monoclinic Na2SrMnV2O8 (P2_1/c); r2SCAN+U; mean net atomic charge of Na from Bader analysis: 0.89 e; mean net atomic charge of Sr from Bader analysis: 1.67 e; mean net atomic charge of Mn from Bader analysis: 1.61 e; mean net atomic charge of V from Bader analysis: 2.24 e; mean net atomic charge of O from Bader analysis: -1.19 e
monoclinic Nb2Mo2C3 (C2/m); r²SCAN; mean net atomic charge of Nb from Bader analysis: 1.64 e; mean net atomic charge of Mo from Bader analysis: 0.92 e; mean net atomic charge of C from Bader analysis: -1.71 e
Ba2RhO5 (Pnma); r²SCAN; mean net atomic charge of Ba from Bader analysis: 1.61 e; mean net atomic charge of Rh from Bader analysis: 1.94 e; mean net atomic charge of O from Bader analysis: -1.03 e
rhombohedral La21Cr8Sn7C12 (R3m); r²SCAN; mean net atomic charge of La from Bader analysis: 1.43 e; mean net atomic charge of Cr from Bader analysis: 0.65 e; mean net atomic charge of Sn from Bader analysis: -2.01 e; mean net atomic charge of C from Bader analysis: -1.77 e
monoclinic Ni3Pt4Zn2 (C2/m); r²SCAN; mean net atomic charge of Ni from Bader analysis: 0.30 e; mean net atomic charge of Pt from Bader analysis: -0.55 e; mean net atomic charge of Zn from Bader analysis: 0.64 e
orthorhombic NaO3 (sodium ozonide) (Imm2); r²SCAN; mean net atomic charge of Na from Bader analysis: 0.89 e; mean net atomic charge of O from Bader analysis: -0.30 e
monoclinic Tl3UBr6 (P2_1/c); r2SCAN+U; mean net atomic charge of Tl from Bader analysis: 0.72 e; mean net atomic charge of U from Bader analysis: 2.02 e; mean net atomic charge of Br from Bader analysis: -0.69 e
tetragonal La3MgN3 (P4/mmm); r²SCAN; mean net atomic charge of La from Bader analysis: 1.67 e; mean net atomic charge of Mg from Bader analysis: 0.71 e; mean net atomic charge of N from Bader analysis: -1.90 e